Calculations on lanthanum-doped GaN, hexagonal BN-like polymorph with planarity enforced, 16.7% cation-site doping (clamped to the wurtzite phase's (0001) plane at 0% biaxial strain, one quasi-random Ga40La8N48 cell) with r2SCAN+rVV10 yield a cell volume normalized per cation site of 26.06 Å³, a unit-cell c/a ratio of 1.655 and a mean in-plane stress (tensile positive) of -7.2 GPa.

With r2SCAN+rVV10, we obtain for wurtzite AlN with 8.33% Zn on the cation sublattice and 8.33% O on the anion sublattice (stress-free, one quasi-random Al44Zn4N44O4 cell) a cell volume normalized per cation site of 20.94 Å³, a unit-cell c/a ratio of 1.604 and an average internal cell parameter u, in units of c of 0.3808.

Calculations on polar orthorhombic (Pca21) Hf0.5Zr0.5O2 ((001) film at +2% biaxial strain, one quasi-random Hf16Zr16O64 cell) with r2SCAN+rVV10 yield a cell volume normalized per cation site of 34.45 Å³, an average anion off-centering along the polar direction, relative to the fluorite sites of 0.265 angstrom and a mean in-plane stress (tensile positive) of 8.5 GPa.

Calculations on polar orthorhombic (Pca21) Hf0.5Zr0.5O2 with La on 6.25% of the cation sites and compensating vacancies on 1.56% of the O sites ((001) film at -1% biaxial strain, one quasi-random Hf15Zr15La2O63 cell, uniform polarization reversal with oxygen crossing the cation planes, through Pbcm) with r2SCAN+rVV10 yield a volume per cation site at the transition state of 33.27 Å³ and a calculated energy gap (at the transition state) of 4.0 eV.

With r2SCAN+rVV10, we obtain for charge-compensated Y-doped tetragonal ZrO2 (P42/nmc) with Y on 12.5% of cation sites and vacancies on 3.12% of O sites (clamped to the polar phase's (001) plane at +2% biaxial strain, in its own lowest orientation, one quasi-random Zr28Y4O62 cell) (remark: the tetragonal cell is distorted, and is tetragonal only on average) a cell volume normalized per cation site of 35.60 Å³ and a mean in-plane stress (tensile positive) of 7.6 GPa.

With r2SCAN+rVV10, we obtain for substoichiometric polar Pca2_1 Hf0.75Zr0.25O2 with uncompensated oxygen vacancies occupying 1.56% of the O sublattice (stress-free, one quasi-random Hf24Zr8O63 cell, uniform polarization reversal with oxygen crossing the cation planes, through Pbcm) a volume per cation site at the transition state of 32.27 Å³ and a calculated energy gap (at the transition state) of 2.3 eV.

With r2SCAN+rVV10, we obtain for indium-doped Ga0.75Sc0.25N, hexagonal BN-like polymorph with planarity enforced, 2.08% cation-site doping (stress-free, one quasi-random Ga35Sc12InN48 cell) a cell volume normalized per cation site of 23.23 Å³ and a unit-cell c/a ratio of 1.338.

Calculations on orthorhombic antipolar ZrO2 (space group No. 61, Pbca) containing chromium on 6.25% of its cation sites and charge-balancing oxygen vacancies on 1.56% of its O sites (stress-free, one quasi-random Zr30Cr2O63 cell) with r2SCAN+rVV10 yield a cell volume normalized per cation site of 33.36 Å³ and a total magnetization of the cell, spin only, initialized ferromagnetically of 6 μB.

With r2SCAN+rVV10, we obtain for (Mg, Si)-codoped w-AlN with Mg on 16.7% and Si on 16.7% of cation sites ((0001) film at +2% biaxial strain, one quasi-random Al32Mg8Si8N48 cell) a cell volume normalized per cation site of 21.52 Å³, a unit-cell c/a ratio of 1.548, an average internal cell parameter u, in units of c of 0.3877 and a mean in-plane stress (tensile positive) of 8.1 GPa.

Calculations on wurtzite-type ZnO ((0001) film at +1% biaxial strain, lowest unconstrained path found for polarization reversal in 48 formula units) with r2SCAN+rVV10 yield a volume per cation site at the transition state of 23.89 Å³, a transition-state c/a ratio of 1.596 and a calculated energy gap (at the transition state) of 1.2 eV.

Calculations on the tetragonal polymorph of ZrO2 (P42/nmc) with cerium replacing 18.8% of the host cations (stress-free, one quasi-random Zr26Ce6O64 cell) with r2SCAN+rVV10 yield a cell volume normalized per cation site of 34.79 Å³.

With r2SCAN+rVV10, we obtain for gadolinium-doped AlN, hexagonal BN-like polymorph with planarity enforced, 33.3% cation-site doping (clamped to the wurtzite phase's (0001) plane at +3% biaxial strain, one quasi-random Al32Gd16N48 cell) a cell volume normalized per cation site of 24.84 Å³, a unit-cell c/a ratio of 1.397 and a mean in-plane stress (tensile positive) of -6.6 GPa.

With r2SCAN+rVV10, we obtain for polar orthorhombic (Pca21) ZrO2 with Gd on 6.25% of the cation sites and compensating vacancies on 1.56% of the O sites ((111) film at +2% biaxial strain, one quasi-random Zr30Gd2O63 cell, uniform polarization reversal with the polar and spacer layers swapping roles) (remark: 4f levels left out) a volume per cation site at the transition state of 34.88 Å³ and a calculated energy gap (at the transition state) of 4.3 eV.

With r2SCAN+rVV10, we obtain for orthorhombic antipolar Hf0.5Zr0.5O2 (space group No. 61, Pbca) containing aluminum on 6.25% of its cation sites and charge-balancing oxygen vacancies on 1.56% of its O sites (clamped to the polar phase's (111) plane at -3% biaxial strain, in its own lowest orientation, one quasi-random Hf15Zr15Al2O63 cell) a cell volume normalized per cation site of 32.01 Å³ and a mean in-plane stress (tensile positive) of -11.4 GPa.

With r2SCAN+rVV10, we obtain for polar orthorhombic (Pca21) ZrO2 with Sn on 25% of the cation sites (stress-free, one quasi-random Zr24Sn8O64 cell, lowest unconstrained path found for polarization reversal in 32 formula units) a volume per cation site at the transition state of 35.68 Å³ and a calculated energy gap (at the transition state) of 4.3 eV.

With r2SCAN+rVV10, we obtain for wurtzite AlN doped with 16.7% Gd on the cation sites ((0001) film at -3% biaxial strain, one quasi-random Al40Gd8N48 cell, lowest unconstrained path found for polarization reversal in 48 formula units) (remark: 4f levels left out) a volume per cation site at the transition state of 22.71 Å³, a transition-state c/a ratio of 1.709 and a calculated energy gap (at the transition state) of 3.1 eV.